Computed values

At the r²SCAN+rVV10 level, a substitutional Na impurity at the Pt site in PtTe (R-3m) (1 out of 14) shows an electronic DOS in a window of about ±0.4 eV centered on the Fermi energy of 0.468 states/eV per atom.

According to r2SCAN, Nb2Ta8C7S (Cm) (short dopant–dopant distance) has an electronic DOS in a window of about ±0.4 eV centered on the Fermi energy of 0.335 states/eV per atom and a pair interaction energy (negative = attractive) of -0.580 eV.

At the HSE06 level, ZnRh3 (I4/mmm) shows an electronic DOS in a window of about ±0.4 eV centered on the Fermi energy of 0.534 states/eV per atom.

At the r2SCAN level, a neutral Si-site vacancy (9-fold site) in MoZr3Si2 (Pmc21) (24-atom supercell) shows an electronic DOS in a window of about ±0.4 eV centered on the Fermi energy of 0.770 states/eV per atom.

According to LDA, a neutral Ge-site vacancy (next to 2 Ge and 2 Sn) in ordered Sn0.4Ge0.6 (I41) (30-atom supercell) has an electronic DOS in a window of about ±0.4 eV centered on the Fermi energy of 0.217 states/eV per atom.

According to PBEsol, a substitutional Fe impurity at the Pt site in AgPtY2 (P4/mmm) (1 out of 8) has an electronic DOS in a window of about ±0.4 eV centered on the Fermi energy of 0.742 states/eV per atom, a spin polarization ratio near the Fermi energy of -6.47 %, a total spin moment per cell of 0.860 μ_B and a maximum local spin moment of 1.439 μ_B.

According to HSE06, Zn3CuAu2Sc3 (P31m) has an electronic DOS in a window of about ±0.4 eV centered on the Fermi energy of 0.520 states/eV per atom.

At the HSE06 level, a substitutional Ag impurity at the Ti site in D022 Al3Ti (1 out of 16) shows an electronic DOS in a window of about ±0.4 eV centered on the Fermi energy of 0.324 states/eV per atom.